DFT results

1. underdense amorphous InGaZnO4 of density 5.24 g/cm³, Zn atom (bonded to 4 O; 3.78 Å from the defect) at an O vacancy holding two H (charge +2; as one H on metal and a hydroxyl; the missing O was bonded to 2 Ga and 2 Zn; nearest metals Ga at 1.8 Å, Ga at 1.9 Å, Zn at 2.6 Å, Zn at 3.4 Å and Zn at 3.6 Å): LAK on r2SCAN geometries (remark: such values missed their lab check; a learned potential made the glass; includes a lasting rearrangement of the glass) C_Q(⁶⁷Zn) 20.9 MHz